Simulation summary

optB86b-vdW gives the (001) surface of Ir2Rh (I41/amd) (5.7 Å film) a work function of 5.40 eV.

r²SCAN+SOC predicts that the (0 1 0) surface of monoclinic Pt3Si (11.7 Å film) (remark: doubtful: it includes the strain energy of another functional's geometry) has a surface energy of 1.85 J/m².

vdW-DF3-opt1 predicts that the (11-20) surface of Ba2MgAu6Si (R-3m) (10.1 Å film) has a work function of 4.15 eV.

DFT (r2SCAN) predicts that the point defect V(Mg)[0] in rhombohedral MgTi2C (R-3m, rhombohedral) (28-atom cell) (remark: doubtful: the average over energy may be far from the value at the Fermi level itself, and can even change the other way) has a density of states within about 0.4 eV of the Fermi level of 0.517 states/eV per atom.

HISS gives P substituting for Fe in rhombohedral BiFeO3 (R3c) (1 in 6) a calculated gap between filled and empty levels of 3.262 eV, a net spin moment of the cell of 3 μB and a largest spin moment on one atom of 4.144 μB.

SCAN gives Cs2KRbMg2Cd2Sb4 (Fmm2) a calculated band gap of 0.41 eV.

hybrid DFT (HSE06) gives the point defect Vac(O)[0] (site 3 of 4) in monoclinic Mg2V2O7 (C2/c, monoclinic) (44-atom cell) (remark: doubtful: the result may have an error that comes from the set-up or the analysis) a largest spin moment on one atom of 1.161 μB.

PET-OMat-S (machine-learned potential) gives the (1 1 0) surface of tetragonal WRu3Si2 (P4/mmm, tetragonal) (8.1 Å film) a surface energy of 2.21 J/m².

hybrid DFT (HSE06) predicts that the (1 0 0) surface of monoclinic TaMo10 (C2/m, monoclinic) (5.6 Å film) has a calculated band gap of 0.00 eV.

hybrid DFT (HSE06) predicts that the point defect Sn(Ga) (site 1 of 2) in rhombohedral In2Ga2Al3N7 (R3m, rhombohedral) (1 in 6) has a calculated gap between filled and empty levels of 0.000 eV.

HSE12 gives the point defect Bi(Sb) in monoclinic SrAuSbTe3 (P2_1/m, monoclinic) (1 in 4) a calculated widest gap near the Fermi level of 1.141 eV and a calculated gap between filled and empty levels of 1.141 eV.

DFT (r2SCAN) predicts that a neutral Cl vacancy in SrClBr (P4/nmm) (24-atom cell) has a mean outward shift of the defect site's first shell of neighbours of -0.003 Å and a largest shift of a host atom of 0.077 Å.